First-principles data

Within DFT (r2SCAN), Ru_Al substitution at the Σ3 (111)[1-10] STGB in CsCl-type RuAl (areal solute density 1.62 atoms/nm²) (remark: not checked against measurements) is found to have a segregation energy relative to the equivalent site in bulk RuAl (negative if bound), most stable site of -0.34 eV.